Within r2SCAN meta-GGA, tetragonal TaNb4Sb4 (tantalum niobium antimonide) in I4/m is found to have a shear modulus of 56 GPa and a Young's modulus of 143 GPa.
tetragonal K4Zn3F10 (potassium zinc fluoride) in I4/mmm was studied in r2SCAN+rVV10, where its shear modulus equals 32 GPa and its Young's modulus equals 83 GPa.
monoclinic Tl2MoO4 (thallium molybdate) in C2 was studied in r2SCAN meta-GGA, where its shear modulus equals 10 GPa and its Young's modulus equals 27 GPa.
Within r2SCAN meta-GGA, trirutile LiV2F6 is found to have a shear modulus of 39 GPa and a Young's modulus of 103 GPa.
Within r2SCAN meta-GGA, monoclinic LaPd3P2 (lanthanum palladium phosphide) in C2/m is found to have a shear modulus of 46 GPa and a Young's modulus of 125 GPa.
orthorhombic PtPb4 intermetallic in Ccce was studied in r2SCAN meta-GGA, where its shear modulus equals 15 GPa and its Young's modulus equals 42 GPa.
hexagonal NaBr (sodium bromide) in P63/mmc was studied in r2SCAN meta-GGA, where its shear modulus equals 4 GPa and its Young's modulus equals 12 GPa. When NaBr (Fm-3m) is measured, the shear modulus is 11.4 GPa and the Young's modulus is 29 GPa.
monoclinic Pd8TlTe2 (palladium thallium telluride) in C2/m was studied in r2SCAN meta-GGA, where its shear modulus equals 28 GPa and its Young's modulus equals 77 GPa.
Within DFT (PBEsol), orthorhombic ScTi2N (scandium titanium nitride) in Cmmm is found to have a shear modulus of 72 GPa and a Young's modulus of 181 GPa.
Within r2SCAN meta-GGA, Mg2MnGa3 in Cmcm is found to have a shear modulus of 41 GPa and a Young's modulus of 102 GPa.
Within r2SCAN+rVV10, SrIr4Bi12 in Im-3 is found to have a shear modulus of 40 GPa and a Young's modulus of 104 GPa.
triclinic Zr15VO32 (zirconium vanadium oxide) in P1 was studied in r2SCAN+U, where its shear modulus equals 87 GPa and its Young's modulus equals 228 GPa.
monoclinic Sn3SiO5 in Cc was studied in r2SCAN meta-GGA, where its shear modulus equals 24 GPa and its Young's modulus equals 57 GPa.
trigonal SrMg2P2 (strontium magnesium phosphide) in P-3m1 was studied in r2SCAN meta-GGA, where its shear modulus equals 45 GPa and its Young's modulus equals 107 GPa.
Ba7Al4Ge9 in Fmm2 was studied in r2SCAN+rVV10, where its shear modulus equals 31 GPa and its Young's modulus equals 75 GPa.
orthorhombic MgZn3Te4 (magnesium zinc telluride) in Pmn21 was studied in r2SCAN+rVV10, where its shear modulus equals 20 GPa and its Young's modulus equals 53 GPa.
Within r2SCAN meta-GGA, VW2B4 in Immm is found to have a shear modulus of 220 GPa and a Young's modulus of 538 GPa.
orthorhombic Zr2CdTl intermetallic in Cmmm was studied in r2SCAN meta-GGA, where its shear modulus equals 47 GPa and its Young's modulus equals 121 GPa.
Within r2SCAN meta-GGA, orthorhombic TiRu3O8 (titanium ruthenium oxide) in Immm is found to have a shear modulus of 102 GPa and a Young's modulus of 270 GPa.
V2SnC MAX phase (nonmagnetic calculation) was studied in r2SCAN meta-GGA, where its shear modulus equals 79.8 GPa and its Young's modulus equals 203 GPa.
Within DFT (PBEsol), inverse perovskite Sc3InN is found to have a shear modulus of 89 GPa and a Young's modulus of 212 GPa.
hexagonal Zr2CdN (zirconium cadmium nitride) in P63/mmc was studied in r2SCAN meta-GGA, where its shear modulus equals 76 GPa and its Young's modulus equals 190 GPa.
Within r2SCAN+rVV10, rhombohedral BaGe7P12 in R-3 is found to have a shear modulus of 39 GPa and a Young's modulus of 94 GPa.
Within r2SCAN meta-GGA, orthorhombic ZrRhSi (zirconium rhodium silicide) in Pnma is found to have a shear modulus of 104 GPa and a Young's modulus of 263 GPa.
Within r2SCAN+U, Ca8NbMo15O32 in C2/m is found to have a shear modulus of 23 GPa and a Young's modulus of 66 GPa.
Within r2SCAN meta-GGA, tetragonal Fe3B2 (iron boride) in P4/mbm is found to have a shear modulus of 159 GPa and a Young's modulus of 389 GPa.
tetragonal LaIr2Ge2 (lanthanum iridium germanide) in P4/nmm was studied in r2SCAN meta-GGA, where its shear modulus equals 58 GPa and its Young's modulus equals 154 GPa.
Within r2SCAN meta-GGA, cubic Hf3GaC (hafnium gallium carbide) in Pm-3m is found to have a shear modulus of 81 GPa and a Young's modulus of 208 GPa.
Within r2SCAN+rVV10, tetragonal Ba4In2O (barium indium oxide) in I41/amd is found to have a shear modulus of 19 GPa and a Young's modulus of 48 GPa.
Within r2SCAN meta-GGA, tetragonal CdIn2SnN4 (cadmium indium tin nitride) in I-42m is found to have a shear modulus of 52 GPa and a Young's modulus of 139 GPa.
Within r2SCAN meta-GGA, orthorhombic GdTa3O9 (gadolinium tantalum oxide) in Pnma is found to have a shear modulus of 109 GPa and a Young's modulus of 272 GPa.
Within r2SCAN+rVV10, tetragonal Cs3Pt2Hg7 intermetallic in I4/mmm is found to have a shear modulus of 9 GPa and a Young's modulus of 25 GPa.